Computed values

crystal  case  theory  remark  result
non-crystalline Si40N40O20  Cu interstitial  HSE06  this method failed its lab check in oxides; a learned potential made the glass  std. dev. of the +2/+1 charge transition level (above VBM, over sites) 0.27 eV; std. dev. of the +1/0 charge transition level (above VBM, over sites) 0.40 eV; std. dev. of the 0/-1 charge transition level (above VBM, over sites) 0.69 eV; std. dev. of the +1/-1 charge transition level (above VBM, over sites) 0.51 eV
non-crystalline Ge33.33O66.67  substitutional Co on the Ge site  HSE06  this method failed its lab check; a learned potential made the glass  std. dev. of the +1/0 charge transition level (above VBM, over sites) 0.46 eV; std. dev. of the 0/-1 charge transition level (above VBM, over sites) 0.15 eV; std. dev. of the -1/-2 charge transition level (above VBM, over sites) 0.41 eV
non-crystalline Si42.86N57.14  substitutional Zn on the Si site  HSE06  this method failed its lab check in oxides; a learned potential made the glass; the carrier often lies away from the defect  std. dev. of the 0/-1 charge transition level (above VBM, over sites) 0.23 eV; std. dev. of the 0/-2 charge transition level (above VBM, over sites) 0.22 eV
amorphous Al3O3N  interstitial O  HSE06  this method failed its lab check in oxides; a learned potential made the glass  std. dev. of the +1/0 charge transition level (above VBM, over sites) 0.60 eV; std. dev. of the 0/-1 charge transition level (above VBM, over sites) 0.67 eV; std. dev. of the +1/-1 charge transition level (above VBM, over sites) 0.43 eV; std. dev. of the 0/-2 charge transition level (above VBM, over sites) 0.40 eV